Calculated properties

monoclinic Hf₂Ti₂N₃(311̄) slab (space group C2/m, #12) | DFT-r2SCAN | adsorption energy of H by r2SCAN: -0.85 eV | adsorption energy of S by r2SCAN: -3.69 eV | adsorption energy of H less that of S by r2SCAN: 2.84 eV
orthorhombic FeCoB(131) slab (space group Fmmm, #69) | DFT-r2SCAN | adsorption energy of H by r2SCAN: -0.637 eV | adsorption energy of CO by r2SCAN: -1.84 eV | adsorption energy of H less that of CO by r2SCAN: 1.20 eV
orthorhombic Ti₅NbRh₆(123) slab (space group Immm, #71) | DFT-r2SCAN | adsorption energy of H by r2SCAN: -0.85 eV | adsorption energy of OH by r2SCAN: -1.946 eV | adsorption energy of H less that of OH by r2SCAN: 1.09 eV
TmPt (space group Pnma), (210) surface | DFT-r2SCAN | adsorption energy of H by r2SCAN: -0.55 eV | adsorption energy of CO by r2SCAN: -1.181 eV | adsorption energy of H less that of CO by r2SCAN: 0.63 eV
orthorhombic Ta₆Cr₃Co₃C₂(101) slab (space group Imm2, #44) | DFT-r2SCAN | adsorption energy of H by r2SCAN: -1.125 eV
hexagonal Hf₅Sn₃ (space group P6₃/mcm, #193) | DFT-r2SCAN (remark: −1.35 eV on another face) | adsorption energy of H by r2SCAN: -1.55 eV
Cu4AuZn (space group P21/m), (010) surface | DFT-r2SCAN | adsorption energy of H by r2SCAN: -0.19 eV | adsorption energy of S by r2SCAN: -1.30 eV | adsorption energy of H less that of S by r2SCAN: 1.12 eV
Fe2Co (space group Cmcm), (010) surface | DFT-r2SCAN | adsorption energy of H by r2SCAN: -0.69 eV | adsorption energy of S by r2SCAN: -2.41 eV | adsorption energy of H less that of S by r2SCAN: 1.71 eV
tetragonal Sc₄CoRu₃(100) slab (space group I4/mmm, #139) | DFT-r2SCAN | adsorption energy of H by r2SCAN: -1.16 eV | adsorption energy of CH3 by r2SCAN: -0.30 eV | adsorption energy of H less that of CH3 by r2SCAN: -0.86 eV
MnCoGa (space group P4/nmm), (100) surface, slab: large | DFT-r2SCAN | adsorption energy of H by r2SCAN: -0.72 eV | adsorption energy of S by r2SCAN: -2.60 eV | adsorption energy of H less that of S by r2SCAN: 1.88 eV
orthorhombic Fe₃Pd₅(221) slab (space group Cmmm, #65) | DFT-r2SCAN | adsorption energy of H by r2SCAN: -0.414 eV
CoRu3Ga (space group Cm), (100) surface | DFT-r2SCAN | adsorption energy of H by r2SCAN: -0.44 eV | adsorption energy of N by r2SCAN: -0.84 eV | adsorption energy of H less that of N by r2SCAN: 0.399 eV
monoclinic Nd₄Mg₃Os₂(100) slab (space group P2/m, #10) | DFT-r2SCAN | adsorption energy of H by r2SCAN: -0.63 eV
Ti4As3 (space group I-43d) | DFT-r2SCAN (remark: −0.78 eV on another face) | adsorption energy of H by r2SCAN: -1.017 eV
tetragonal CoNiGa₂(102) slab (space group P4/mmm, #123) | DFT-r2SCAN | adsorption energy of H by r2SCAN: -0.25 eV | adsorption energy of CO by r2SCAN: -1.892 eV | adsorption energy of H less that of CO by r2SCAN: 1.64 eV
Mn3Pt5 (space group Cmmm), (221) surface | DFT-r2SCAN | adsorption energy of H by r2SCAN: -0.61 eV
trigonal Fe₃GaSi₂ (space group P3̄m1, #164), slab: large | DFT-r2SCAN | adsorption energy of H by r2SCAN: -0.41 eV | adsorption energy of S by r2SCAN: -1.65 eV | adsorption energy of H less that of S by r2SCAN: 1.24 eV
hexagonal Mn₂Al₅(0001) slab (space group P6₃/mmc, #194) | DFT-r2SCAN | adsorption energy of H by r2SCAN: -0.35 eV | adsorption energy of Cl by r2SCAN: -1.98 eV | adsorption energy of H less that of Cl by r2SCAN: 1.64 eV
Zr4Co3Ni (space group Im-3m), (110) surface, slab: large | DFT-r2SCAN | adsorption energy of H by r2SCAN: -0.96 eV | adsorption energy of S by r2SCAN: -3.11 eV | adsorption energy of H less that of S by r2SCAN: 2.15 eV
cubic BaTaO₃ (space group Pm3̄m, #221) | DFT-r2SCAN (remark: −1.72 eV on another face) | adsorption energy of H by r2SCAN: -1.45 eV
tetragonal Ce₂NiGa₁₂(001) slab (space group P4/nbm, #125) | DFT-r2SCAN | adsorption energy of H by r2SCAN: -0.47 eV | adsorption energy of N by r2SCAN: -0.43 eV | adsorption energy of H less that of N by r2SCAN: -0.04 eV
rhombohedral Mg₃MnNi₈(101̄1) slab (space group R3m, #160) | DFT-r2SCAN | adsorption energy of H by r2SCAN: -0.73 eV | adsorption energy of S by r2SCAN: -2.96 eV | adsorption energy of H less that of S by r2SCAN: 2.22 eV
tetragonal Ta₄Fe₄Si₇(100) slab (space group I4/mmm, #139) | DFT-r2SCAN | adsorption energy of H by r2SCAN: -1.02 eV
orthorhombic HoMoC₂(101) slab (space group Pnma, #62) | DFT-r2SCAN | adsorption energy of H by r2SCAN: -1.16 eV | adsorption energy of OH by r2SCAN: -2.877 eV | adsorption energy of H less that of OH by r2SCAN: 1.71 eV
V3AsTe3 (space group P63/m), (10-10) surface, slab: large | DFT-r2SCAN | adsorption energy of H by r2SCAN: -0.45 eV | adsorption energy of S by r2SCAN: -1.34 eV | adsorption energy of H less that of S by r2SCAN: 0.89 eV
Fe7Co4Ga (space group P4/mmm), (001) surface, slab: large | DFT-r2SCAN | adsorption energy of H by r2SCAN: -0.49 eV | adsorption energy of S by r2SCAN: -3.05 eV | adsorption energy of H less that of S by r2SCAN: 2.56 eV
Cu (space group Fm-3m), (111) surface | DFT-r2SCAN | adsorption energy of H by r2SCAN: -0.298 eV
tetragonal Ni₁₅PdAl₄(115) slab (space group P4/mmm, #123) | DFT-r2SCAN | adsorption energy of H by r2SCAN: -0.84 eV | adsorption energy of OH by r2SCAN: -0.79 eV | adsorption energy of H less that of OH by r2SCAN: -0.06 eV
orthorhombic Ti₃SbN(130) slab (space group Cmcm, #63) | DFT-r2SCAN | adsorption energy of H by r2SCAN: -1.279 eV
B2 MnNi(110) slab (space group Pm3̄m, #221) | DFT-r2SCAN | adsorption energy of H by r2SCAN: -0.72 eV | adsorption energy of N by r2SCAN: -0.49 eV | adsorption energy of H less that of N by r2SCAN: -0.23 eV
trigonal Pt₂Al₃(011̄1) slab (space group P3̄m1, #164), slab: large | DFT-r2SCAN | adsorption energy of H by r2SCAN: -0.009 eV | adsorption energy of CO by r2SCAN: -0.94 eV | adsorption energy of H less that of CO by r2SCAN: 0.93 eV
HT-TiPtGe (space group Pnma), (210) surface, slab: large | DFT-r2SCAN | adsorption energy of H by r2SCAN: -0.46 eV | adsorption energy of N by r2SCAN: -1.13 eV | adsorption energy of H less that of N by r2SCAN: 0.668 eV